Crystal & Symmetry & System & Method & Remark & Surface energy [J/m²] \\
\hline
NiCu5 & P-3m1 & (11-20) surface, 6.3 Å film & HSE12s & doubtful: it includes the strain energy of another functional's geometry & 1.3 \\
cubic UNi$_2$Sn (110) surface & - & 6.8 Å film & DFT-LDA & doubtful: it includes the strain energy of another functional's geometry & 1.7 \\
Hg3Zn2Te5 & R3m & (11-20) surface, 6.7 Å film & HSE06 hybrid DFT & - & 0.2 \\
rhombohedral intermetallic FeCo$_4$ (0001) surface & R$\bar{3}$m & 8.0 Å film & MEAM (force field) & - & 2.1 \\
rhombohedral intermetallic Ta$_3$Ru$_4$Al (11$\bar{2}$0) surface & R$\bar{3}$m & 8.7 Å film & HSE06 hybrid DFT & doubtful: it includes the strain energy of another functional's geometry & 2.4 \\
tetragonal intermetallic LuZnSn$_2$ (100) surface & P4/nmm & 6.4 Å film & HSE06 hybrid DFT & doubtful: it includes the strain energy of another functional's geometry & 1.0 \\
hexagonal niobium silver tin carbide Nb$_4$AgSnC$_2$ (11$\bar{2}$0) surface & P$\bar{6}$m2 & 4.8 Å film & HSE06 hybrid DFT & doubtful: it includes the strain energy of another functional's geometry & 2.2 \\
Fe2Ge & I4/mmm & (100) surface, 7.6 Å film & HISS & doubtful: it includes the strain energy of another functional's geometry & 1.2 \\